DFT results

Crystal; Space group; System; Functional; Density of electronic states g(E) within roughly 0.2 eV on either side of the Fermi level [states/eV per atom]
MoZn3(111) surface; Pm-3m; 6.6 Å slab; MS1; 0.877
ScRhAs(10-10) surface; P-62m; 22.7 Å slab; MS0; 0.637
ZrNiBi; F-43m; (110) surface, 8.8 Å film; HSE06; 0.364
AgAl; Fd-3m; (001) surface, 8.0 Å film; r2SCAN; 0.422
Ti3WIr2(101) surface; P4/mmm; 8.8 Å slab; HSE06; 0.549
Rh2In3(0001) surface; P-3m1; 16.4 Å slab; HSEsol; 0.404
Ir3Ni; -; (100)-oriented film, approximately 8 Å thick, with Be on the outermost Ir sites; HSE06; 0.392
TaSeTe; P3m1; sheet, 2 layers; rVV10; 0.701